optB88-vdW run on Ru5Co3Al8 in Pmmm finished: DOS within ~0.4 eV of EF = 0.592 states/eV per atom
r²SCAN run on TaW3S8 in Pmm2, no. 25, biaxially strained by +2% in the (010) plane, cell otherwise fixed finished: DOS within ~0.4 eV of EF = 0.194 states/eV per atom
PBE run on Nb3Mn8Al in P3m1, no. 156, (0001) biaxial strain, ε = -1% finished: DOS within ~0.4 eV of EF = 1.235 states/eV per atom, spin polarization near the Fermi level = 0.87 %, largest local magnetic moment (spin contribution) = 0.877 μ_B, ΔE vs. the undeformed cell = 3.267 meV per atom, mean in-plane stress σ∥ (positive = tensile) = -3.798 GPa
LDA run on CoNi4Si10 in I4/m, no. 87 finished: DOS within ~0.4 eV of EF = 0.230 states/eV per atom
PBE run on CrTiNbN3 in P-3m1, P-3m1 order with 33% unlike pairs finished: DOS within ~0.4 eV of EF = 0.385 states/eV per atom, spin polarization near the Fermi level = -5.77 %, largest local magnetic moment (spin contribution) = 2.658 μ_B
rVV10 run on TaVSn2S6TeSe in P3m1, no. 156 finished: DOS within ~0.4 eV of EF = 0.399 states/eV per atom, spin polarization near the Fermi level = 38.85 %, largest local magnetic moment (spin contribution) = 1.153 μ_B
LDA run on CoNi3Si8 in Pmmm, no. 47, +3.38% [001]/[100] shear strain finished: DOS within ~0.4 eV of EF = 0.192 states/eV per atom, ΔE vs. the undeformed cell = 1.291 meV per atom, τ = 1.181 GPa
PBE run on WCr3O8 in Cmmm, no. 65, (001) biaxial strain, ε = +1.6% finished: DOS within ~0.4 eV of EF = 0.250 states/eV per atom, spin polarization near the Fermi level = 81.10 %, largest local magnetic moment (spin contribution) = 2.712 μ_B
r2SCAN+rVV10 run on TaWSe4 in P-3m1, no. 164, (0001) biaxial strain, ε = +0.5% finished: DOS within ~0.4 eV of EF = 0.339 states/eV per atom
PBEsol run on Ti6AlSiC4 in P-6m2, no. 187, (0001) biaxial strain, ε = +3% (remark: doubtful: the average over energy may be far from the value at the Fermi level itself, and can even change the other way) finished: DOS within ~0.4 eV of EF = 0.317 states/eV per atom
r²SCAN run on NaSb3O9 in P6/mmm, no. 191 finished: DOS within ~0.4 eV of EF = 0.499 states/eV per atom
PBEsol run on Si6Ge3CSn2 in Cm, no. 8, (001) biaxial strain, ε = -0.75% finished: DOS within ~0.4 eV of EF = 0.121 states/eV per atom
LDA run on Ta2Nb2Se5Te3 in P3m1 (remark: doubtful) finished: DOS within ~0.4 eV of EF = 0.774 states/eV per atom
PBEsol run on trirutile-type Li2MoF6 in P42/mnm, no. 136 (remark: doubtful) finished: DOS within ~0.4 eV of EF = 0.406 states/eV per atom, spin polarization near the Fermi level = 99.95 %, largest local magnetic moment (spin contribution) = 1.687 μ_B
PBEsol run on Al7N4P3 in R3m, no. 160 finished: DOS within ~0.4 eV of EF = 0.111 states/eV per atom
r²SCAN run on NbWMo2Se8 in Pmm2, -1.5% biaxial strain in the (010) plane (remark: doubtful) finished: DOS within ~0.4 eV of EF = 0.280 states/eV per atom
LDA run on FeCl2 in C2/m, no. 12, (001) biaxial strain, ε = +3% (remark: not the ground state; doubtful) finished: DOS within ~0.4 eV of EF = 1.137 states/eV per atom
PBE run on SnWS4 in Imma, no. 74, (001) biaxial strain, ε = +1% finished: DOS within ~0.4 eV of EF = 0.368 states/eV per atom, ΔE vs. the undeformed cell = 1.036 meV per atom, mean in-plane stress σ∥ (positive = tensile) = 0.681 GPa
PBEsol run on PdNi7Ge4Si4 in Pm, no. 6, (001) biaxial strain, ε = +2.25% finished: DOS within ~0.4 eV of EF = 0.352 states/eV per atom
LDA run on InAlSb2 in Cm, no. 8, uniaxial strain ∥ [010]: +2%, transverse dimensions constant finished: DOS within ~0.4 eV of EF = 0.540 states/eV per atom
PBEsol run on VPt2NiSi2 in Pmc21, no. 26 finished: DOS within ~0.4 eV of EF = 0.674 states/eV per atom, spin polarization near the Fermi level = 12.71 %, largest local magnetic moment (spin contribution) = 1.330 μ_B
r²SCAN run on HfNbTi2O8 in Pmmm, no. 47, (100) biaxial strain, ε = +2% (remark: doubtful) finished: DOS within ~0.4 eV of EF = 0.245 states/eV per atom, spin polarization near the Fermi level = 56.72 %
LDA run on Ga6SbBi5 in Pmm2, no. 25, uniaxial strain ∥ [100]: +0.8% finished: DOS within ~0.4 eV of EF = 0.104 states/eV per atom
PBEsol run on ZrCd2 in P63/mmc, no. 194 (remark: doubtful) finished: DOS within ~0.4 eV of EF = 1.073 states/eV per atom
PBE run on HfNiSi4 in P2/c, no. 13, 6 GPa finished: DOS within ~0.4 eV of EF = 0.324 states/eV per atom
GFN1-xTB (tight binding) run on NbW3S8 in Pmm2, -2.4% uniaxial strain along [001] finished: DOS within ~0.4 eV of EF = 0.308 states/eV per atom, ΔE vs. the undeformed cell = 5.211 meV per atom, σ_uniaxial (tensile > 0) = -4.236 GPa
SCAN run on Si11C in Pm, no. 6, (001) biaxial strain, ε = -1% finished: DOS within ~0.4 eV of EF = 0.046 states/eV per atom
PBEsol run on Fe2AsO5 in Imma, no. 74 (remark: doubtful) finished: DOS within ~0.4 eV of EF = 0.361 states/eV per atom
PBE run on RuW2NbO8 in Cmmm, at 9 GPa (remark: doubtful) finished: DOS within ~0.4 eV of EF = 0.323 states/eV per atom
PBEsol run on CuAl5 in P-3m1, no. 164, uniaxial strain ∥ [0001]: -4.5%, transverse dimensions constant finished: DOS within ~0.4 eV of EF = 0.344 states/eV per atom, ΔE vs. the undeformed cell = 14.37 meV per atom, σ_uniaxial (tensile > 0) = -6.420 GPa
LAK run on PdSeS in Pca21, no. 29, (001) biaxial strain, ε = +2% (remark: doubtful) finished: DOS within ~0.4 eV of EF = 0.247 states/eV per atom
PW91 run on Si5GeP8 in Pm, no. 6 finished: DOS within ~0.4 eV of EF = 0.119 states/eV per atom